Crystal	Space group	System	Functional	Share of the lattice thermal conductivity that is tunnelling between modes at 300 K by the Boltzmann equation in a learned potential, with one element's mass changed [%]	Share of the heat-carrying phonons' scattering that is by four-phonon collisions at 300 K by the Boltzmann equation in a learned potential, with one element's mass changed [%]	Free path beyond which half of the heat is carried at 300 K by the Boltzmann equation in a learned potential, with one element's mass changed [nm]	Lattice thermal conductivity along a at 300 K by the Boltzmann equation in a learned potential, with one element's mass changed [W/(m K)]	Lattice thermal conductivity along b at 300 K by the Boltzmann equation in a learned potential, with one element's mass changed [W/(m K)]	Lattice thermal conductivity along c at 300 K by the Boltzmann equation in a learned potential, with one element's mass changed [W/(m K)]
In3GaO6	Ia-3	temperature: 300, grain: 20, mass of: Ga, mass: 50.9	Boltzmann equation in PET-MAD, on a structure that the potential relaxed and DFT didn't, with Ga's mass set to 50.9	12.14	2.2	73.1	7.70	7.70	7.70
Zn$_2$TiO$_4$	Fd-3m	temperature: 300, mass of: Zn, mass: 50.9	Boltzmann equation in PET-MAD, on a structure that the potential relaxed and DFT didn't, with Zn's mass set to 50.9	7.98	6.5	46.1	10.00	10.00	10.00
MgIn$_2$O$_4$	Fd-3m	temperature: 300, mass of: In, mass: 96.0	Boltzmann equation in PET-MAD, on a structure that the potential relaxed and DFT didn't, with In's mass set to 96	2.46	3.9	176.5	25.29	25.29	25.29
ZnWO4	P2/c	temperature: 300, mass of: W, mass: 92.9	Boltzmann equation in PET-MAD, on a structure that the potential relaxed and DFT didn't, with W's mass set to 92.9	12.37	8.2	7.6	3.46	2.19	5.69
Ca$_2$Ti$_3$O$_8$	C2/m	temperature: 300, mass of: Ti, mass: 118.7	Boltzmann equation in PET-MAD, on a structure that the potential relaxed and DFT didn't, with Ti's mass set to 118.7	20.49	16.6	10.2	2.41	3.44	3.64
Ca2SnO4	Pbam	temperature: 300, mass of: Sn, mass: 91.2	Boltzmann equation in PET-MAD, on a structure that the potential relaxed and DFT didn't, with Sn's mass set to 91.2	3.57	4.9	27.2	8.52	8.24	16.78
CuIn$_3$Sb$_2$Te$_2$	P-4m2	temperature: 300, mass of: Cu, mass: 107.9	Boltzmann equation in PET-MAD, on a structure that the potential relaxed and DFT didn't, with Cu's mass set to 107.9	1.23	13.5	156.1	7.04	7.04	6.22
MgNiGe$_3$O$_8$	R-3m	temperature: 300, mass of: Ge, mass: 58.7	Boltzmann equation in PET-OMat, on a structure that the potential relaxed and DFT didn't, with Ge's mass set to 58.7	5.67	2.7	35.1	13.77	13.77	4.62
Na$_5$YO$_4$	Pbca	temperature: 300, mass of: Y, mass: 23.0	Boltzmann equation in PET-MAD, on a structure that the potential relaxed and DFT didn't, with Y's mass set to 23	28.71	5.1	26.9	2.83	2.91	2.84
zircon-type ScVO4	I41/amd	temperature: 300, grain: 20, mass of: Sc, mass: 88.9	Boltzmann equation in PET-MAD, on a structure that the potential relaxed and DFT didn't, with Sc's mass set to 88.9	17.06	11.2	3.6	3.17	3.17	3.76
Mg$_3$In$_2$S$_6$	R3	temperature: 300, mass of: In, mass: 69.7	Boltzmann equation in PET-MAD, on a structure that the potential relaxed and DFT didn't, with In's mass set to 69.7	2.24	8.2	80.4	5.65	5.65	6.66
K$_2$Mg$_3$Ge$_5$O$_{14}$	P-1	temperature: 300, mass of: Mg, mass: 63.5	Boltzmann equation in PET-OMat, on a structure that the potential relaxed and DFT didn't, with Mg's mass set to 63.5	47.47	13.1	1.8	1.03	1.03	1.06
Mg$_2$TaN$_3$	Cmc2$_1$	temperature: 300, mass of: Ta, mass: 50.9	Boltzmann equation in PET-MAD, on a structure that the potential relaxed and DFT didn't, with Ta's mass set to 50.9	0.63	3.1	99.4	39.28	45.40	57.53